Within r2SCAN with half a core hole, an O atom (neighbours Ga at 1.86 Å (which has 4 O), Zn at 1.93 Å (4 O), In at 2.11 Å (5 O)) in am-InGaZnO4 (no defects, quench #8, broadening = 1 eV, energy calibrated to expt. ZnO peak) (remark: such values missed their lab check; a learned potential made the glass) is found to have a rising-edge energy at 0.25 Mb in the O K-edge absorption spectrum of 531.44 eV, an O K-edge XAS centroid (528–548 eV) of 539.15 eV, a position of the 1st of 3 absorption peaks at the O K edge of 533.1 eV, a hν at the 2nd of 3 O K-edge absorption maxima of 536.3 eV and an O K-edge absorption peak energy (3rd of 3 peaks) of 545.5 eV.